A Hf atom (in Cl3Hf; bonded to 3 Cl, and to 3 Ir of the surface) of the adsorbed product of the step HfCl4 → HfCl3* + Cl* on clean Ir(111) (adsorbate coverage of 0.98 per nm²) was studied in RPBE ΔSCF on r2SCAN+rVV10 geometries (remark: its lab check passed, but had no case like this; its calibration, in a metal, may not carry over; the product may have lower forms; less sure for a transition metal in a compound), where its Hf 4f7/2 binding energy (referenced to the Fermi level, calibrated to one measured line) equals 15.49 eV. The reaction N(surface) + 1/2 O2(g) → O(surface) + 1/2 N2(g) on initially bare TiN(100) with 1.4 N per 100 Å² replaced by O (surface unit cell of 0.71 nm²) was studied in RPBE//r2SCAN+rVV10 (remark: not checked against measurements), where its mean energy change of the reaction on going from zero to this coverage equals -2.09 eV. Within HSE06 on r2SCAN geometries, a Zn atom (bonded to 4 O; 3.83 Å from the defect) at an O vacancy holding one H (charge -1; as H on metal; the missing O was bonded to 2 In and 2 Ga; nearest metals Ga at 1.8 Å, Ga at 2.3 Å, In at 2.5 Å, Zn at 3.4 Å and In at 3.5 Å) in a-InGaZnO<sub>4</sub> cooled at a rate of 270 × 10¹² K/s (remark: such values missed their lab check; a learned potential made the glass; the structure isn't a minimum in HSE06; it may ionize in a larger cell; metals trap two of the electrons, and in HSE06 such forms are almost never as stable as charge +1; includes a lasting rearrangement of the glass) is found to have a QCC C_Q for Zn-67 of 17.8 MHz. F on O's site in amorphous In-Ga-Zn oxide (In:Ga:Zn = 2:1:3) (at an O site originally bonded to Ga at 1.87 Å, Zn at 1.97 Å, Zn at 2.02 Å, Zn at 2.20 Å) was studied in HSE06 (relaxed in HSE06) (remark: a learned potential made the glass; not checked against measurements; one site in one model; includes a lasting rearrangement of the glass), where its (+/-) thermodynamic transition level below the conduction band edge equals -0.71 eV. Within rev-vdW-DF2, solid Ru(tmeda)(acac)2 (molecular solid crystallizing in P-1, primitive cell containing 2 formula units) is found to have an average ruthenium–oxygen bond length of 2.038 Å, an average ruthenium–nitrogen bond length of 2.159 Å, a shortest intermolecular H···H distance of 2.11 Å, a shortest intermolecular carbon–hydrogen contact distance of 2.77 Å and a shortest intermolecular oxygen–hydrogen contact distance of 2.53 Å. A C atom (bonded to 2 H, C and S) of intact adsorbed HexSH on p(2×1)-O/Mo(110) (0.5 ML, threefold hollow) (adsorbate coverage of 0.89 per nm²) was studied in RPBE ΔSCF on r2SCAN+rVV10 geometries (remark: its lab check passed, but had no case like this; at best metastable, as a reacted form is lower), where its C 1s binding energy (referenced to the Fermi level, calibrated to one measured line) equals 285.14 eV. Within ωB97M-V/C-PCM//B3LYP-D4, HF<sub>2</sub>⁻ attack on the H-rich nitride or polysilazane model cluster SiH(NH<sub>2</sub>)<sub>2</sub>-NHSiH<sub>3</sub> in water with rupture of the Si–N bond (3 extra explicit H2O, [etchant] = 1 M, associative pathway) (remark: this method missed its lab check; the change with temperature is unreliable; probably overstates the barrier, as another protonated group would leave first; ωB97M-V's Si-N barriers are far below those from measured etch rates) is found to have a log10 k (Eyring, per bond, k in s⁻¹, 80 °C, 1 M etchant) of 3.0. Within DFT-r2SCAN, brittle cleavage parallel to the (110) crystallographic plane of LiF [Fm-3m] (cleaved between atomic layers 1.41 Å apart, each surface terminated by both Li and F) is found to have a cohesive stress at a rigid separation of 0.15 Å of 9.07 GPa, a cohesive stress at a rigid separation of 0.3 Å of 13.2 GPa, a cohesive stress at a rigid separation of 0.45 Å of 14.8 GPa, a cohesive stress at a rigid separation of 0.56 Å of 15.0 GPa, a cohesive stress at a rigid separation of 0.6 Å of 15.1 GPa and a cohesive stress at a rigid separation of 0.8 Å of 13.4 GPa. Within rev-vdW-DF2//r2SCAN+rVV10, the etch step HCl(g) → Cl (on 2 Ru) + H (on 2 Ru) (HCl breaking its H-Cl bond) on adsorbate-free RuAl(110) (surface unit cell of 1.00 nm²) (remark: not checked against measurements; a state may be no true minimum; its electronic state is in doubt; r2SCAN+rVV10's magnetism here may be an artefact) is found to have a reaction energy with the separated reactants as the zero of energy of -2.09 eV. Interstitial Au in rutile SnO2 [P42/mnm] was studied in DFT-HSE06 (remark: a lower state may be missing; spin-orbit coupling matters here, and is left out; less sure for a partly filled d or f shell; a charge may not be stable; the host's gap may be too narrow; this method missed its lab check), where its (3+/2+) thermodynamic transition level above the valence band edge equals 1.37 eV, its (3+/2+) thermodynamic transition level below the conduction band edge equals 1.49 eV, its (2+/+) thermodynamic transition level above the valence band edge equals 1.54 eV and its (2+/+) thermodynamic transition level below the conduction band edge equals 1.32 eV. cleavage of hydrogen from surface-bound Ti(CH<sub>3</sub>)<sub>2</sub>, with Ti(CH<sub>2</sub>)(CH<sub>3</sub>) and H both staying adsorbed, on Al<sub>3</sub>Ti(110) terminated by aluminum was studied in rev-vdW-DF2 (remark: this method puts whole depositions too far uphill), where its surface reaction energy ΔE, each adsorbate in its own cell equals 0.27 eV. the gas-phase ion-pair formation e⁻ + W(OMe)2 → W(OMe)⁺ + OCH3⁻ + e⁻ was studied in B2GP-PLYP-D3(BJ)//ωB97X-D3(BJ) (remark: not checked against measurements; a ground state's spin is unsure), where its thermodynamic threshold energy at 0 K equals 10.87 eV. An O atom (bonded to 4 Zn; 2.99 Å from the defect) at an O vacancy holding one H (charge -1; as H on metal; the missing O was bonded to 1 Ga and 2 Zn; nearest metals Zn at 1.8 Å, Zn at 2.1 Å, Zn at 2.7 Å, Zn at 2.7 Å and Ga at 2.9 Å) in non-crystalline Ga-Zn oxide of metal composition Ga:Zn = 1:5 was studied in LAK on r2SCAN geometries (remark: such values missed their lab check; a learned potential made the glass; metals trap two of the electrons, and in HSE06 such forms are almost never as stable as charge +1), where its ¹⁷O C_Q equals -1.53 MHz. Within binary-encounter-Bethe (BEB) theory on Hartree-Fock orbitals with an ωB97M-V threshold, gaseous MoHCl2 (name: dichlorohydridomolybdenum) (remark: not checked against measurements; Hartree-Fock's electronic state may differ from DFT's) is found to have a 10 eV total electron ionisation (EI) cross-section of 0.0640 Å², a 12 eV total electron ionisation (EI) cross-section of 0.238 Å², a 15 eV total electron ionisation (EI) cross-section of 1.42 Å², a 20 eV total electron ionisation (EI) cross-section of 4.28 Å², a 30 eV total electron ionisation (EI) cross-section of 7.81 Å² and a 50 eV total electron ionisation (EI) cross-section of 10.5 Å². the gas-phase dissociative electron attachment e⁻ + GeCl2(OEt) → GeCl2⁻ + OEt was studied in r2SCAN-D4//ωB97X-D3(BJ) (remark: not checked against measurements; a structure keeps a stray imaginary mode), where its thermodynamic threshold energy at 0 K equals 0.17 eV. Within PBEsol on HSE06 geometries, Se on Si's site next to a vacancy of Si in diamond cubic Si [Fd-3m] (charge +1, spin 1/2, about Cs symmetry, nucleus: Si with 4 Si at 2.36 Å, 3.81 Å from the atom with the most spin) (remark: the isotropic part lacks core polarization) is found to have an isotropic part of the ²⁹Si hyperfine tensor of -18.0 MHz and an anisotropic HF interaction constant b for ²⁹Si (defined by A∥ = a + 2b) of -4.19 MHz.